First-principles data

HCO(a) → CH(a) + O(a) on the Mo(110) surface with a preadsorbed oxygen density of 10.7 atoms/nm², simulation cell of 1.12 nm² in the surface plane
functional: rev-vdW-DF2
remark: the layer has a lower arrangement that the search missed
TS imaginary mode frequency with a frozen slab (absolute value): 369 cm-1